First-principles data

DFT-PBEsol gives SnLu₂C (R-3m) an atomic volume of 19.9 A^3/atom.

DFT-r2SCAN gives PdPo (P63/mmc) a magnetic moment per atom of 0.00 μ_B/atom.

DFT-r2SCAN gives the (100) surface of CdSbAs (Pna21) an ionization potential of 4.47 eV.

r2SCAN, for the best-conducting or the mean polarisation predicts that CuGeAsSe (R3m) (remark: above a zero of ε1 at 0.49 eV that is too damped to count) has a ħω_p of the lowest plasmon (most conductive polarisation or polarisation average) of 17.42 eV.